First-principles data

TaLi3S4 (P-43m, cubic) | DFT-PBEsol | low-frequency dielectric constant 3.9